| Compound | Symmetry | Theory | Result |
|---|---|---|---|
| intermetallic Y$_3$Ni$_4$Zn$_2$ | Amm2 | r²SCAN | principal EFG component V$_{zz}$ at the Zn site -2.28 ×10²¹ V/m²; η$_Q$(Zn) 0.56; size of the Zn NMR quadrupolar coupling C$_Q$ 6.74 MHz; Zn NQR frequency ν$_{NQR}$ (highest line) 1.92 MHz |
| copper gold germanide (Cu$_6$AuGe$_2$) | P$\bar{6}$2m | r²SCAN | R(450 nm) 62 %; R(550 nm) 63 %; R(633 nm) 68 %; R(650 nm) 70 % |